Simulation summary

When As replacing Ga near the interface between an Al2O3 overlayer and In0.5Ga0.5As(110) (9.1 Å into the In0.5Ga0.5As from interface 2, the lower (110) face of In0.5Ga0.5As against Al2O3, at a site bonded to 4 As) is calculated with TASK (remark: one site in one model; the same calculation in HSE06 missed its lab check), the +2/+1 CTL relative to the In0.5Ga0.5As VBM is 0.10 eV and the +1/0 CTL relative to the In0.5Ga0.5As VBM is 0.51 eV.